DFT results

zinc-blende BP [No. 216], Cu on the B site | DD-RSH-CAM (remark: this method missed its lab check on levels) | 0–0 transition energy for electron capture starting from charge state 0: 1.15 eV | relaxation energy for electron capture in charge state 0: 0.13 eV | avg. phonon energy (e⁻ capture at q = 0): 80 meV | lower limit on the Huang–Rhys factor for electron capture by a center of charge 0: 1.7 | classical activation energy for non-radiative electron capture by a centre of charge 0: 1.89 eV | photoluminescence peak energy for radiative recombination of a conduction-band electron with the defect in charge state 0: 1.01 eV
wurtzite AlN [P63mc], interstitial C | HSE06 hybrid DFT (remark: a lower state may be missing; this method missed its lab check on levels) | zero-phonon line energy E_ZPL for capture of a hole by the defect with charge 0: 2.85 eV | relaxation energy E_rel (hole capture, initial charge 0): 1.24 eV | average vibrational quantum for hole capture by a center of charge 0: 107 meV | lower-bound estimate of the Huang–Rhys parameter S for hole trapping in charge state 0: 11.6 | classical barrier ΔEb for non-radiative hole capture in the 0 charge state: 0.53 eV | PL peak position for radiative hole capture by the 0 charge state: 1.61 eV